First-principles data

PBEsol predicts that hexagonal Fe₂Mo in P6₃/mmc (remark: doubtful) has a net magnetization of 0.41 Bohr magnetons per atom.
r2SCAN predicts that trigonal Cs₂PuCl₆ in P3̄m1 has a net magnetization of 0.44 Bohr magnetons per atom.
WC gives rhombohedral TbInS₂ in R3̄m a net magnetization of 1.49 Bohr magnetons per atom.
PBEsol gives Co4InSn2Sb in I4/mmm (on the lattice of Ag4InSn2Sb) a net magnetization of 0.60 Bohr magnetons per atom.
HSE06 predicts that orthorhombic MnFePtNi₅ in Amm2 (fixed MnFeCoNi₅ cell) has a net magnetization of 1.44 Bohr magnetons per atom.
LDA predicts that hexagonal CeFe₂Al₃ in P6/mmm has a net magnetization of 0.00 Bohr magnetons per atom.
MVS predicts that tetragonal Mn₃Co₄Pt in P4̄m2 has a net magnetization of 0.38 Bohr magnetons per atom.
MS-B86bl gives trigonal Co₅Ru₄Ni in P3m1 a net magnetization of 0.80 Bohr magnetons per atom.